r2SCAN + one-dimensional multiphonon theory with HSE06 coupling run on 4H-silicon carbide (P63mc), Cl at the C position neighboring antisite C on the Si sublattice (Cl_{C}–C_{Si}), hexagonal (h) C site and quasicubic (k) Si site, spin moment 0 μB (q = +3) and 1 μB (q = +2), metastable at q = +2 (remark: the repulsion is overstated; such values missed their lab check badly, and real capture can be far faster) finished: direct multiphonon capture cross-section at 300 K (hole capture at charge +2) = 4.4e-21 cm²
r2SCAN + one-dimensional multiphonon theory with HSE06 coupling run on beta-gallium oxide, O monovacancy neighboring Ca at the Ga position (V_{O}–Ca_{Ga}), Ga site: 6-fold O coordination, mean distance 2.00 Å, O site: 3-fold Ga coordination, mean distance 1.87 Å, net moment 1 μB (q = 0) and 0 μB (q = -1), metastable geometry for q = 0 (remark: one charge is never the lowest (negative U); the host also self-traps holes; from an extrapolated curve; other routes probably dominate; near or past the s-wave limit, so it only shows fast capture; such values missed their lab check badly, and real capture can be far faster) finished: direct multiphonon capture cross-section at 300 K (hole capture at charge -1) = 2.5e-14 cm²
DD-r2SCAN + one-dimensional multiphonon theory with HSE06 coupling run on IGZO (InGaZnO4) (P2/m), Zn monovacancy neighboring antisite Ga on the Zn sublattice (V_{Zn}–Ga_{Zn}), ordered-cation model, N↑ − N↓ equivalent to 1 μB at q = 0 and 0 μB at q = -1 (remark: one charge is never the lowest (negative U); from an extrapolated curve; near or past the s-wave limit, so it only shows fast capture; such values missed their lab check badly, and real capture can be far faster) finished: direct multiphonon capture cross-section at 300 K (hole capture at charge -1) = 2.7e-14 cm²
r2SCAN + one-dimensional multiphonon theory with HSE06 coupling run on β-silicon nitride, N monovacancy neighboring P at the Si position (V_{N}–P_{Si}), 3-fold Si-coordinated N site, mean distance 1.74 Å, total magnetic moment 1 μB for q = -1 and 0 μB for q = -2 (remark: one charge is never the lowest (negative U); the carrier changes its orbital on the way; such values missed their lab check badly, and real capture can be far faster) finished: direct multiphonon capture cross-section at 300 K (electron capture at charge -1) = 1.5e-16 cm²
DD-r2SCAN + one-dimensional multiphonon theory with HSE06 coupling run on wurtzite zinc oxide (P63mc), O monovacancy neighboring Ag at the Zn position (V_{O}–Ag_{Zn}), total spin moment of 0 μB in the +1 charge state and 1 μB in the 0 charge state (remark: one charge is never the lowest (negative U); other routes probably dominate; such values missed their lab check badly, and real capture can be far faster) finished: direct multiphonon capture cross-section at 300 K (hole capture at charge 0) = 2.3e-22 cm²
HSE06 + one-dimensional multiphonon theory run on diamond cubic silicon (Fd-3m), F in an interstitial position neighboring Sn at a substitutional site (F_{i}–Sn_{Si}), spin-polarized, total moment 1 μB at charge state 0 and 0 μB at charge state -1, not the lowest-energy structure but a metastable one at charge state 0 (remark: one charge is never the lowest (negative U); other routes probably dominate; such values missed their lab check badly, and real capture can be far faster) finished: direct multiphonon capture cross-section at 300 K (electron capture at charge 0) = 2.4e-22 cm², direct multiphonon capture cross-section at 150 K (electron capture at charge 0) = 2.4e-24 cm², direct multiphonon capture cross-section at 450 K (electron capture at charge 0) = 6e-21 cm², direct multiphonon capture coefficient at 300 K (electron capture at charge 0) = 5.1e-15 cm³/s, activation energy of the capture cross-section near 300 K (electron capture at charge 0) = 0.20 eV
r2SCAN + one-dimensional multiphonon theory with HSE06 coupling run on rutile tin dioxide (P42/mnm), Os at the Sn position (Os_{Sn}), spin-polarized, total moment 0 μB at charge state +2 and 1 μB at charge state +1, not the lowest-energy structure but a metastable one at charge state +1 (remark: other routes probably dominate; depends on where the coupling is taken; such values missed their lab check badly, and real capture can be far faster) finished: direct multiphonon capture cross-section at 300 K (electron capture at charge +2) = 5.5e-19 cm²
DD-r2SCAN + one-dimensional multiphonon theory with HSE06 coupling run on zinc blende gallium arsenide, Ag at the Ga position (Ag_{Ga}), total spin moment of 2 μB in the 0 charge state and 1 μB in the -1 charge state (remark: the carrier changes its orbital on the way; from an extrapolated curve; other routes probably dominate; such values missed their lab check badly, and real capture can be far faster) finished: direct multiphonon capture cross-section at 300 K (hole capture at charge -1) = 1.1e-16 cm²
DD-r2SCAN + one-dimensional multiphonon theory with HSE06 coupling run on diamond (carbon), H in an interstitial position neighboring Ge at a substitutional site (H_{i}–Ge_{C}), spin-polarized, total moment 1 μB at charge state 0 and 0 μB at charge state -1, not the lowest-energy structure but a metastable one at charge state 0 (remark: the pair isn't bound at some charges; other routes probably dominate; such values missed their lab check badly, and real capture can be far faster) finished: direct multiphonon capture cross-section at 300 K (electron capture at charge 0) = 2e-24 cm²
DD-r2SCAN + one-dimensional multiphonon theory with HSE06 coupling run on cubic yttrium oxide, Sb at the Y position (Sb_{Y}), 6-fold O-coordinated Y site, mean distance 2.28 Å, total magnetic moment 1 μB for q = +1 and 0 μB for q = 0 (remark: one charge is never the lowest (negative U); the host also self-traps holes; depends on where the coupling is taken; such values missed their lab check badly, and real capture can be far faster) finished: direct multiphonon capture cross-section at 300 K (hole capture at charge 0) = 6.8e-23 cm²
r2SCAN + one-dimensional multiphonon theory with HSE06 coupling run on theta-alumina (C2/m), F at the O position (F_{O}), O site with 3 Al ligands, mean bond length 1.79 Å, net spin moment 1 μB when the charge is 0 and 0 μB when it is -1, metastable geometry at charge -1 (remark: one charge is never the lowest (negative U); such values missed their lab check badly, and real capture can be far faster) finished: direct multiphonon capture cross-section at 300 K (electron capture at charge 0) = 4.1e-17 cm²
DD-r2SCAN + one-dimensional multiphonon theory with HSE06 coupling run on diamond-cubic germanium (Fd-3m), monovacancy neighboring In at a substitutional site (V_{Ge}–In_{Ge}), total spin moment of 1 μB in the -2 charge state and 0 μB in the -3 charge state (remark: it has rearranged away from the named sites; depends on the cell's size; other routes probably dominate; such values missed their lab check badly, and real capture can be far faster) finished: direct multiphonon capture cross-section at 300 K (electron capture at charge -2) = 5.3e-21 cm²
r2SCAN + one-dimensional multiphonon theory with HSE06 coupling run on alpha-quartz silica (P3221), Cu in an interstitial position neighboring C at the O position (Cu_{i}–C_{O}), total spin moment of 2 μB in the +1 charge state and 1 μB in the 0 charge state (remark: the spin is unsure; one vibration describes it poorly; such values missed their lab check badly, and real capture can be far faster) finished: direct multiphonon capture cross-section at 300 K (hole capture at charge 0) = 2.2e-19 cm²
DD-r2SCAN + one-dimensional multiphonon theory with HSE06 coupling run on anatase titanium dioxide (I41/amd), Zn at the Ti position (Zn_{Ti}), total spin moment of 2 μB in the +2 charge state and 1 μB in the +1 charge state (remark: the same atoms are lower as another defect; the host also self-traps holes; from an extrapolated curve; such values missed their lab check badly, and real capture can be far faster) finished: direct multiphonon capture cross-section at 300 K (hole capture at charge +1) = 6.6e-16 cm²
HISS + one-dimensional multiphonon theory with HSE06 coupling run on wurtzite gallium nitride (P63mc), Zn at the Ga position neighboring Li at the Ga position (Zn_{Ga}–Li_{Ga}), total spin moment of 1 μB in the -2 charge state and 0 μB in the -3 charge state (remark: the pair isn't bound at some charges; from an extrapolated curve; other routes probably dominate; such values missed their lab check badly, and real capture can be far faster) finished: direct multiphonon capture cross-section at 300 K (hole capture at charge -3) = 1.2e-21 cm²
HISS + one-dimensional multiphonon theory with HSE06 coupling run on rutile germanium dioxide (P42/mnm), Ag at the Ge position (Ag_{Ge}), spin-polarized, total moment 0 μB at charge state +1 and 1 μB at charge state 0, not the lowest-energy structure but a metastable one at charge state +1 (remark: other routes probably dominate; such values missed their lab check badly, and real capture can be far faster) finished: direct multiphonon capture cross-section at 300 K (hole capture at charge 0) = 3e-22 cm²
HISS + one-dimensional multiphonon theory with HSE06 coupling run on bixbyite indium oxide, In monovacancy neighboring F at the O position (V_{In}–F_{O}), 6-fold O-coordinated In site, mean distance 2.19 Å, total magnetic moment 1 μB for q = +1 and 0 μB for q = 0 (remark: one charge is never the lowest (negative U); other routes probably dominate; such values missed their lab check badly, and real capture can be far faster) finished: direct multiphonon capture cross-section at 300 K (electron capture at charge +1) = 2.4e-17 cm²
r2SCAN + one-dimensional multiphonon theory with HSE06 coupling run on wurtzite aluminum nitride, N monovacancy neighboring an Al monovacancy (V_{N}–V_{Al}), total spin moment of 0 μB in the 0 charge state and 1 μB in the -1 charge state (remark: a lower electronic state was found; depends on where the coupling is taken; such values missed their lab check badly, and real capture can be far faster) finished: direct multiphonon capture cross-section at 300 K (electron capture at charge 0) = 1.8e-20 cm²
HSE06 + one-dimensional multiphonon theory run on antiferrodistortive strontium titanate, Au at the Ti position (Au_{Ti}), total spin moment of 1 μB in the -2 charge state and 0 μB in the -3 charge state (remark: one charge is never the lowest (negative U); one vibration describes it poorly; depends on the cell's size; may include a distortion of the host itself; other routes probably dominate; depends on where the coupling is taken; such values missed their lab check badly, and real capture can be far faster) finished: direct multiphonon capture cross-section at 300 K (hole capture at charge -3) = 2.7e-16 cm², direct multiphonon capture cross-section at 150 K (hole capture at charge -3) = 3.1e-16 cm², direct multiphonon capture cross-section at 450 K (hole capture at charge -3) = 3.4e-16 cm², direct multiphonon capture coefficient at 300 K (hole capture at charge -3) = 1.8e-09 cm³/s, activation energy of the capture cross-section near 300 K (hole capture at charge -3) = 0.01 eV
DD-r2SCAN + one-dimensional multiphonon theory with HSE06 coupling run on monoclinic zirconia (P21/c), Bi at the Zr position (Bi_{Zr}), total spin moment of 0 μB in the +1 charge state and 1 μB in the 0 charge state (remark: one charge is never the lowest (negative U); the host also self-traps holes; other routes probably dominate; depends on where the coupling is taken; such values missed their lab check badly, and real capture can be far faster) finished: direct multiphonon capture cross-section at 300 K (hole capture at charge 0) = 1.3e-21 cm²
HISS + one-dimensional multiphonon theory with HSE06 coupling run on polar orthorhombic hafnium oxide (Pca21), Si at the Hf position (Si_{Hf}), total spin moment of 1 μB in the -1 charge state and 0 μB in the -2 charge state (remark: such values missed their lab check badly, and real capture can be far faster) finished: direct multiphonon capture cross-section at 300 K (electron capture at charge -1) = 5.6e-17 cm²
HSE06 + one-dimensional multiphonon theory run on zinc blende ZnS (F-43m), Cr at the Zn position (Cr_{Zn}), total spin moment of 4 μB in the 0 charge state and 5 μB in the -1 charge state (remark: other routes probably dominate; such values missed their lab check badly, and real capture can be far faster) finished: direct multiphonon capture cross-section at 300 K (electron capture at charge 0) = 8.4e-20 cm², direct multiphonon capture cross-section at 150 K (electron capture at charge 0) = 1.7e-20 cm², direct multiphonon capture cross-section at 450 K (electron capture at charge 0) = 2.1e-19 cm², direct multiphonon capture coefficient at 300 K (electron capture at charge 0) = 2.2e-12 cm³/s, activation energy of the capture cross-section near 300 K (electron capture at charge 0) = 0.06 eV
DD-r2SCAN + one-dimensional multiphonon theory with HSE06 coupling run on hafnium silicate (HfSiO4) (I41/amd), Zn at the Hf position (Zn_{Hf}), total spin moment of 1 μB in the +1 charge state and 0 μB in the 0 charge state (remark: the same atoms are lower as another defect; from an extrapolated curve; near or past the s-wave limit, so it only shows fast capture; such values missed their lab check badly, and real capture can be far faster) finished: direct multiphonon capture cross-section at 300 K (hole capture at charge 0) = 9.5e-14 cm²
r2SCAN + one-dimensional multiphonon theory with HSE06 coupling run on ordered Hf0.5Zr0.5O2 (Pc), H in an interstitial position neighboring Mg at the Hf position (H_{i}–Mg_{Hf}), spin-polarized, total moment 1 μB at charge state 0 and 0 μB at charge state -1, not the lowest-energy structure but a metastable one at charge state 0 (remark: one charge is never the lowest (negative U); the host also self-traps holes; from an extrapolated curve; such values missed their lab check badly, and real capture can be far faster) finished: direct multiphonon capture cross-section at 300 K (hole capture at charge -1) = 5e-17 cm²